DFT results

Compound & Space group & Case & Method & Remark & Work function [eV] & experiment \\
\hline
Ti2TaBi & P4/mmm & (110) surface, 12.3 Å film & PBEsol & - & 4.2 & - \\
Pd$_5$Cu$_2$Sb(100) & I4/mmm & 4.0 Å film & HSE06 & - & 4.6 & - \\
BaSrPt & P3m1 & (11-20) surface, 6.6 Å film & r²SCAN+D3(BJ) & - & 2.5 & - \\
Rh$_3$Co$_4$(11-20) & R-3m & 6.5 Å film & PBEsol & - & 4.6 & - \\
ReGaSi & P4/nmm & (110) surface, 4.5 Å film & HSE06 & - & 4.4 & - \\
CrB-type NbB(100) & Cmcm & 9.8 Å film & SCAN+rVV10 & - & 4.1 & NbB (Cmcm): work function 3.61 eV (298 K) \\
Sn2Si3C2Ge3 & I-4m2 & (100) surface, 5.6 Å film & HSE06 & doubtful: the cells may differ in a second way, such as a distortion that only some of them made, so their differences needn't come from the stated change & 4.9 & - \\
MnIr$_5$(010) & Cmmm & 17.0 Å film & r2SCAN & doubtful & 5.3 & - \\
PtPd$_5$GeSi$_2$(010) & Amm2 & 5.6 Å film & r²SCAN+SOC & doubtful: the k-mesh, or the interpolation on it, may be too coarse & 4.7 & - \\
SrPd$_2$Sb(010) & Pnma & 10.6 Å film & HSE06 & - & 3.6 & - \\
LaAs2 & P21/c & (010) surface, 3.4 Å film & PBEsol & - & 3.5 & - \\
HfTi$_7$N$_4$(010) & Imm2 & 6.9 Å film & HSE06 & - & 3.6 & - \\
RhNiAl2 & Fm-3m & (110) surface, 16.6 Å film & r2SCAN & - & 4.9 & - \\
CuO2Br & - & (11-20) film, about 9 Å thick (on the ordered crystal's own axes), with Ag for the outermost Cu & PBEsol & - & 5.5 & - \\
Ni$_5$Ga$_6$(001) & Immm & 17.8 Å film & r2SCAN & - & 4.7 & - \\
TiTaAl & - & (10-10) slab, about 8 Å thick, with In for the outermost Al & mBEEF & - & 4.2 & - \\
Mg2YGa4 & C2/c & (001) surface, 5.7 Å film & r2SCAN & - & 3.8 & - \\
Sr$_2$ZnPAs & - & (100) slab, about 14 Å thick (on the ordered crystal's own axes), with Sb for the outermost P & EV93 & - & 2.9 & - \\
HfAsP(100) & P4/nmm & 10.7 Å film & PBEsol & - & 4.3 & - \\
LaRhNiSi$_2$(100) & P4/nmm & 8.2 Å film & PBEsol & - & 4.0 & - \\
Ga$_2$TeS & - & Ga$_{S}^{0}$ in a sheet, 48-atom cell & LDA & doubtful & 5.2 & - \\
Ag$_2$CuIn$_4$(001) & C2/m & 10.5 Å film & r²SCAN+SOC & - & 4.0 & - \\
1T-CrTe$_2$ & P-3m1 & ultrathin sheet, 2 layers & rev-vdW-DF2 & - & 5.3 & - \\
CaLa$_2$Ru(100) & C2/m & 12.6 Å film & r2SCAN & - & 2.7 & - \\
RhPt$_2$Al$_3$(110) & P4/mmm & 6.2 Å film & r²SCAN+SOC & - & 5.0 & - \\
MgPt2Ga & P63/mmc & (10-10) surface, 11.0 Å film & r2SCAN & - & 4.5 & - \\
Au$_5$Ag(100) & Cmmm & 12.4 Å film & SOGGA & - & 5.0 & - \\
Mg$_3$Ir$_2$RhIn$_3$(10-10) & P-62m & 6.6 Å film & HISS & doubtful: the k-mesh, or the interpolation on it, may be too coarse & 4.2 & - \\
MoPd$_5$ & - & (10-10) slab, about 8 Å thick ({11-20} on the underlying hexagonal axes), with Pt for the outermost Pd & SCAN+rVV10 & - & 5.4 & - \\
BaY$_4$In$_5$(110) & P4/mmm & 8.0 Å film & SOGGA & - & 3.5 & - \\
Ti2CoNi2Si4 & P3m1 & (11-20) surface, 5.8 Å film & PBEsol & - & 4.4 & - \\
Co$_2$Al$_3$(10-11) & R-3m & 9.4 Å film & HSE06 & - & 4.2 & - \\